Calculated properties

Q: What does r2SCAN give for As substituting for Sn (site 2 of 4) in Sn4Ge3Si3 [Imm2] (25% As)?
A: The density of states within about 0.4 eV of the Fermi energy is 0.209 states/eV per atom.

Q: What does r²SCAN+rVV10 give for Cl at the O position in MoOBr₄ [I4, No. 79] (substitution level 1/5)?
A: The ΔE_sub is 2.07 eV.

Task: estimate the r²SCAN+D3(BJ) result for ordered W₀.₂₅Mo₀.₇₅S₀.₅Te₁.₅ [Pm, No. 6].
Answer: lattice parameter a 6.197 angstrom, lattice parameter b 3.393 angstrom and cell length c 13.63 angstrom

Task: estimate the HSE06 result for the (11-20) surface plane of RbGaPH [P3m1, No. 156] (7.9 Å thick film).
Answer: electron affinity (EA) 1.53 eV

Q: What does HSE06 give for CaTaNbRu₃ [I4/mmm, No. 139]?
A: The bulk modulus B is 153 GPa.

Q: What does MACE-MPA-0 (machine-learned potential) give for Zn substituting for In in In2GaP2Sb [I-4m2] (1 in 10)?
A: The ΔE_sub is -0.19 eV.

Task: estimate the r2SCAN result for Pt at the Sn position in NiSnF₆ [R-3, No. 148] (substitution level 1/4).
Answer: lattice parameter a 5.028 angstrom, cell length c 13.79 angstrom, avg. dopant–NN distance (6 neighbors) 1.956 angstrom and volume change per atom -2.183 %

Q: What does PBEsol give for a neutral vacancy on the Bi sublattice in NaFe₂BiO₆ [R3, No. 146] (40-atom cell, μi = μi(pure element))?
A: The defect formation energy is 3.89 eV.

Measurements on undoped AlPO4 (phase not stated) find an optical gap of 8.1 eV.
Q: What does LDA give for Sn at the P position in AlPO₄ (aluminum phosphate) [Cmcm, No. 63] (substitution level 1/8)?
A: The calculated widest gap in the density of states around EF is 4.009 eV and the calculated energy gap between occupied and unoccupied states is 0.000 eV.

Task: estimate the HSE06 result for neutral antisite Ta on the W sublattice (next to 1 S and 5 Se) in TaW₃S₃Se₅ [Cm, No. 8] (24-atom cell, μi = μi(pure element)) (remark: doubtful: it includes the strain energy of another functional's geometry).
Answer: defect formation energy -0.72 eV

Task: estimate the HSE06 result for Ti at the Sc position (site 1 of 3) in Sc₂S₃ (scandium(III) sulfide) [R-3, No. 148] (substitution level 1/12).
Answer: ΔE_sub 1.59 eV

Q: What does MS-PBEl give for the (100) surface plane of NbAu₄ [I4/m, No. 87] (9.6 Å thick film) (remark: doubtful: it includes the strain energy of another functional's geometry)?
A: The γ_surf is 1.63 J/m².